Simulation summary

Calculations on a Te–Sn defect pair (Te_Si–Sn_Si) in elemental silicon-I (net spin 0 μB at charge +2 and 1 μB at charge +1) with HSE06 hybrid DFT (remark: such barriers missed their lab check, and real ones can be far lower) yield an Eb,p (classical, CC diagram, q = +1 before capture) of 2.44 eV.

With HISS, we obtain for an Au atom occupying a Mg lattice site (Au_Mg) in MgO (magnesium monoxide) (Fm-3m) (net spin 0 μB at charge +3 and 1 μB at charge +2) (remark: such barriers missed their lab check, and real ones can be far lower) an Eb,p (classical, CC diagram, q = +2 before capture) of 0.03 eV and a Marcus barrier height for hole trapping at the defect with charge +2 of 0.03 eV.

Calculations on interstitial Al in alpha-Al2O3 (R-3c) (net spin 0 μB at charge +1 and 1 μB at charge 0, in a metastable form at charge +1) with HSE06 hybrid DFT (remark: a lower electronic state was found; from an extrapolated curve; such barriers missed their lab check, and real ones can be far lower) yield a classical electron trapping barrier from configuration-coordinate potential energy curves, defect charge +1 before capture of 0.23 eV, a Marcus activation energy for electron capture by the defect in charge state +1 of 0.19 eV and a Marcus barrier height for hole trapping at the defect with charge 0 of 2.24 eV.

Calculations on a zirconium–oxygen divacancy (V_Zr–V_O) in HfZrO4 (hafnium zirconate) (Pc) (on the O site with 2 Hf + 1 Zr neighbours at a mean 2.11 Å, net spin 1 μB at charge +1 and 0 μB at charge 0, in a metastable form at charge 0) with HISS (remark: the host also self-traps holes; from an extrapolated curve; such barriers missed their lab check, and real ones can be far lower) yield an Eb,p (classical, CC diagram, q = 0 before capture) of 0.03 eV.

Calculations on a N–C defect pair (N_Ge–C_Ge) in germanium-I (net spin 1 μB at charge 0 and 0 μB at charge -1) with HISS (remark: such barriers missed their lab check, and real ones can be far lower) yield a classical electron trapping barrier from configuration-coordinate potential energy curves, defect charge 0 before capture of 0.16 eV, a Marcus activation energy for electron capture by the defect in charge state 0 of 0.14 eV and a Marcus barrier height for hole trapping at the defect with charge -1 of 0.27 eV.

With DD-r2SCAN, we obtain for a C–C defect pair (C_Si–C_Si) in beta-trisilicon tetranitride (net spin 1 μB at charge +1 and 0 μB at charge 0, in a metastable form at charge +1) (remark: the pair isn't bound at some charges; from an extrapolated curve; such barriers missed their lab check, and real ones can be far lower) an Eb,p (classical, CC diagram, q = 0 before capture) of 0.06 eV.

Calculations on a vacancy–Ca defect pair (V_Ga–Ca_Ga) in wurtzite gallium mononitride (P63mc) (net spin 1 μB at charge -1 and 2 μB at charge -2, in a metastable form at charge -2) with HSE06 hybrid DFT (remark: one charge is never the lowest (negative U); the pair isn't bound at some charges; such barriers missed their lab check, and real ones can be far lower) yield a classical electron trapping barrier from configuration-coordinate potential energy curves, defect charge -1 before capture of 0.20 eV.

With HISS, we obtain for an Au atom occupying a Cd lattice site (Au_Cd) in zincblende cadmium(II) telluride (net spin 1 μB at charge 0 and 0 μB at charge -1) (remark: from an extrapolated curve; such barriers missed their lab check, and real ones can be far lower) an Eb,p (classical, CC diagram, q = -1 before capture) of 0.13 eV.

With r2SCAN meta-GGA, we obtain for an O–H defect pair (O_i–H_i) in m-hafnium(IV) oxide (net spin 1 μB at charge 0 and 0 μB at charge -1) (remark: one charge is never the lowest (negative U); the host also self-traps holes; from an extrapolated curve; such barriers missed their lab check, and real ones can be far lower) an Eb,p (classical, CC diagram, q = -1 before capture) of 0.01 eV and a Marcus barrier height for hole trapping at the defect with charge -1 of 0.03 eV.

Calculations on a Hg atom occupying a Ti lattice site (Hg_Ti) in rutile titanium(IV) oxide (P42/mnm) (net spin 1 μB at charge +1 and 0 μB at charge 0) with r2SCAN meta-GGA (remark: one charge is never the lowest (negative U); depends on the cell's size; the host also self-traps holes; such barriers missed their lab check, and real ones can be far lower) yield an Eb,p (classical, CC diagram, q = 0 before capture) of 0.05 eV.

With r2SCAN meta-GGA, we obtain for a vacancy–Sc defect pair (V_C–Sc_Si) in 4H-carborundum (on the hexagonal site of C and the quasi-cubic site of Si, net spin 1 μB at charge 0 and 0 μB at charge -1) (remark: the spin is unsure; from an extrapolated curve; such barriers missed their lab check, and real ones can be far lower) a classical electron trapping barrier from configuration-coordinate potential energy curves, defect charge 0 before capture of 0.23 eV and an Eb,p (classical, CC diagram, q = -1 before capture) of 1.12 eV.

Calculations on Al on C's site next to interstitial H in C (Fd-3m) (net spin 1 μB at charge -1 and 0 μB at charge -2) with DD-r2SCAN (remark: the pair isn't bound at some charges; such barriers missed their lab check, and real ones can be far lower) yield a classical electron trapping barrier from configuration-coordinate potential energy curves, defect charge -1 before capture of 0.06 eV and a Marcus activation energy for electron capture by the defect in charge state -1 of 0.09 eV.

With HISS, we obtain for Pb on Zn's site in zinc-blende ZnSe (F-43m) (net spin 0 μB at charge +2 and 1 μB at charge +1) (remark: from an extrapolated curve; such barriers missed their lab check, and real ones can be far lower) a classical electron trapping barrier from configuration-coordinate potential energy curves, defect charge +2 before capture of 1.36 eV.

Calculations on a vacancy–Be defect pair (V_As–Be_Ga) in zincblende gallium monoarsenide (net spin 1 μB at charge +1 and 0 μB at charge 0, in a metastable form at charge +1 and 0) with HSE06 hybrid DFT (remark: one charge is never the lowest (negative U); one vibration describes it poorly; such barriers missed their lab check, and real ones can be far lower) yield an Eb,p (classical, CC diagram, q = 0 before capture) of 0.19 eV.

With HSE06 hybrid DFT, we obtain for a vacancy–C defect pair (V_O–C_O) in β-gallium sesquioxide (C2/m) (on the O site with 4 Ga neighbours at a mean 2.01 Å and the O site with 3 Ga neighbours at a mean 1.87 Å, net spin 0 μB at charge +2 and 1 μB at charge +1, in a metastable form at charge +1) (remark: one charge is never the lowest (negative U); one vibration describes it poorly; the host also self-traps holes; such barriers missed their lab check, and real ones can be far lower) an Eb,p (classical, CC diagram, q = +1 before capture) of 0.50 eV.

With HSE06 hybrid DFT, we obtain for an oxygen–indium divacancy (V_O–V_In) in c-diindium trioxide (on the In site with 6 O neighbours at a mean 2.19 Å, net spin 1 μB at charge 0 and 0 μB at charge -1) (remark: one charge is never the lowest (negative U); such barriers missed their lab check, and real ones can be far lower) a classical electron trapping barrier from configuration-coordinate potential energy curves, defect charge 0 before capture of 0.00 eV and a Marcus activation energy for electron capture by the defect in charge state 0 of 0.00 eV.

With DD-r2SCAN, we obtain for Cu on B's site in cubic BAs (F-43m) (net spin 1 μB at charge -1 and 0 μB at charge -2) (remark: such barriers missed their lab check, and real ones can be far lower) a classical electron trapping barrier from configuration-coordinate potential energy curves, defect charge -1 before capture of 1.95 eV, a Marcus activation energy for electron capture by the defect in charge state -1 of 1.40 eV and a Marcus barrier height for hole trapping at the defect with charge -2 of 1.98 eV.

With HSE06 hybrid DFT, we obtain for a Cr atom occupying a Sn lattice site (Cr_Sn) in tetragonal rutile tin(IV) oxide (net spin 2 μB at charge +2 and 1 μB at charge +1) (remark: the spin is unsure; from an extrapolated curve; such barriers missed their lab check, and real ones can be far lower) a classical electron trapping barrier from configuration-coordinate potential energy curves, defect charge +2 before capture of 0.43 eV, a Marcus activation energy for electron capture by the defect in charge state +2 of 0.40 eV and a Marcus barrier height for hole trapping at the defect with charge +1 of 0.17 eV.

With HISS, we obtain for an Ag atom occupying a Ge lattice site (Ag_Ge) in rutile germanium(IV) oxide (net spin 0 μB at charge +1 and 1 μB at charge 0, in a metastable form at charge +1) (remark: from an extrapolated curve; such barriers missed their lab check, and real ones can be far lower) a classical electron trapping barrier from configuration-coordinate potential energy curves, defect charge +1 before capture of 1.82 eV.

With HISS, we obtain for an Ag atom occupying a Si lattice site (Ag_Si) in low quartz (silicon(IV) oxide) (net spin 1 μB at charge -2 and 0 μB at charge -3, in a metastable form at charge -3) (remark: an unsure charge correction; the carrier changes its orbital on the way; one vibration describes it poorly; such barriers missed their lab check, and real ones can be far lower) a classical electron trapping barrier from configuration-coordinate potential energy curves, defect charge -2 before capture of 0.06 eV and a Marcus activation energy for electron capture by the defect in charge state -2 of 0.00 eV.

With HSE06 hybrid DFT, we obtain for N on O's site next to Zn on Ga's site in InGaZnO4 (P2/m) (with its cations ordered, on the O site with 2 Ga + 2 Zn neighbours at a mean 1.99 Å, net spin 2 μB at charge 0 and 1 μB at charge -1, in a metastable form at charge -1) (remark: one charge is never the lowest (negative U); the pair isn't bound at some charges; such barriers missed their lab check, and real ones can be far lower) a classical electron trapping barrier from configuration-coordinate potential energy curves, defect charge 0 before capture of 0.21 eV, a Marcus activation energy for electron capture by the defect in charge state 0 of 0.30 eV, an Eb,p (classical, CC diagram, q = -1 before capture) of 0.14 eV and a Marcus barrier height for hole trapping at the defect with charge -1 of 0.08 eV.

Calculations on a Ni atom occupying a B lattice site (Ni_B) in BN (boron nitride) (F-43m) (net spin 2 μB at charge -1 and 1 μB at charge -2) with HSE06 hybrid DFT (remark: such barriers missed their lab check, and real ones can be far lower) yield a classical electron trapping barrier from configuration-coordinate potential energy curves, defect charge -1 before capture of 0.03 eV and a Marcus activation energy for electron capture by the defect in charge state -1 of 0.03 eV.

Calculations on a Ta atom occupying an In lattice site (Ta_In) in zincblende indium monophosphide (F-43m) (net spin 1 μB at charge +1 and 2 μB at charge 0) with HISS (remark: such barriers missed their lab check, and real ones can be far lower) yield a classical electron trapping barrier from configuration-coordinate potential energy curves, defect charge +1 before capture of 0.56 eV, a Marcus activation energy for electron capture by the defect in charge state +1 of 0.53 eV and a Marcus barrier height for hole trapping at the defect with charge 0 of 1.38 eV.

With r2SCAN meta-GGA, we obtain for a vacancy–N defect pair (V_Zn–N_O) in wurtzite zinc monoxide (net spin 1 μB at charge +2 and 2 μB at charge +1) (remark: one charge is never the lowest (negative U); the same atoms are lower as another defect; it has rearranged away from the named sites; the carrier changes its orbital on the way; one vibration describes it poorly; from an extrapolated curve; such barriers missed their lab check, and real ones can be far lower) a classical electron trapping barrier from configuration-coordinate potential energy curves, defect charge +2 before capture of 1.36 eV, a Marcus activation energy for electron capture by the defect in charge state +2 of 0.18 eV, an Eb,p (classical, CC diagram, q = +1 before capture) of 0.75 eV and a Marcus barrier height for hole trapping at the defect with charge +1 of 0.34 eV.

Calculations on a Si atom occupying a P lattice site (Si_P) in zincblende gallium monophosphide (F-43m) (net spin 1 μB at charge 0 and 0 μB at charge -1) with DD-r2SCAN (remark: from an extrapolated curve; such barriers missed their lab check, and real ones can be far lower) yield an Eb,p (classical, CC diagram, q = -1 before capture) of 0.15 eV and a Marcus barrier height for hole trapping at the defect with charge -1 of 0.08 eV.

Calculations on Sb on Zn's site in ZnTe (F-43m) (net spin 1 μB at charge +2 and 0 μB at charge +1) with HSE06 hybrid DFT (remark: such barriers missed their lab check, and real ones can be far lower) yield an Eb,p (classical, CC diagram, q = +1 before capture) of 0.01 eV and a Marcus barrier height for hole trapping at the defect with charge +1 of 0.01 eV.

Calculations on a Bi atom occupying an Y lattice site (Bi_Y) in cubic yttrium sesquioxide (Ia-3) (on the Y site with 6 O neighbours at a mean 2.28 Å, net spin 0 μB at charge +2 and 1 μB at charge +1) with HSE06 hybrid DFT (remark: one charge is never the lowest (negative U); from an extrapolated curve; such barriers missed their lab check, and real ones can be far lower) yield a classical electron trapping barrier from configuration-coordinate potential energy curves, defect charge +2 before capture of 1.22 eV.

Calculations on a Cl atom occupying a S lattice site (Cl_S) in 2H-tungsten(IV) sulfide (P63/mmc) (net spin 0 μB at charge +1 and 1 μB at charge 0) with r2SCAN meta-GGA (remark: from an extrapolated curve; such barriers missed their lab check, and real ones can be far lower) yield a classical electron trapping barrier from configuration-coordinate potential energy curves, defect charge +1 before capture of 0.04 eV.

With HSE06 hybrid DFT, we obtain for a Bi atom occupying a La lattice site (Bi_La) in hexagonal lanthanum sesquioxide (net spin 1 μB at charge +1 and 0 μB at charge 0) (remark: one charge is never the lowest (negative U); the host also self-traps holes; from an extrapolated curve; such barriers missed their lab check, and real ones can be far lower) an Eb,p (classical, CC diagram, q = 0 before capture) of 0.00 eV.